Calculations on ordered W$_{0.75}$Mo$_{0.25}$O$_{3}$ (P4/mmm, #123) with PBEsol (remark: doubtful: the gap is so narrow that the bands may be inverted) yield a hole effective mass (harmonic mean over directions) of 1.738 m0.